DFT results

rev-vdW-DF2 predicts that the band of the O-H stretch of hydrogen-bonded OH bonded to Si (one mode per cell) at the reacting site after the step O-HfI3* + H2S → O-HfI2(SH)* + HI (earlier: HfI4 binds at O-H and loses I as HI) on low-cristobalite SiO2(101) (single-silanol coverage: 4.9 nm⁻²) (1.6 nm² cell) (remark: not checked against measurements; the product may have lower forms) has an IR intensity per cell with the field normal to the surface of 220 km/mol.